optB88-vdW//r2SCAN+rVV10 run on amorphous SiO2 with 4.1 OH per nm², reaction Ru(PhEt)(Et-chd) → Ru(PhEt)* + Et-chd (Ru(PhEt)(Et-chd) = (1-ethyl-1,4-cyclohexadiene)(ethylbenzene)ruthenium) at a full inhibitor layer of trimethoxy(propyl)silane (bound by Si(nPr)(OMe)3 + H* → SiC5H13O2* + CH4O; 2.8 per nm²), 1.45 nm² cell (remark: not checked against measurements; crowded by its periodic images; from a constrained structure, not a true saddle; one patch of a glass that a learned potential made; the slab has a lower form) finished: energy barrier with respect to the adsorbed state = 6.01 eV
ωB97M-V//r2SCAN+rVV10 run on Si(100)-(2×1) slab fully Cl-capped at the dimers, one Cl per dimer atom, etch step (*Ge)2SiCl2 + HCl(g) → (*Ge)SiCl3 + *GeH (HCl breaking the Si-Ge back bond; once the site has reacted with 1 Cl2; Ge in place of three of the site's Si neighbours), simulation cell with a 1.18 nm² cross-section parallel to the surface (remark: r2SCAN+rVV10 missed its lab check on barriers; a lower path may exist; includes the strain of a crowded layer) finished: reaction barrier with respect to the adsorbed reactant = 2.10 eV, energy of the transition state relative to the isolated reactants = 1.93 eV, reverse activation energy = 2.10 eV, overall barrier (largest rise from any state to a later one) = 2.10 eV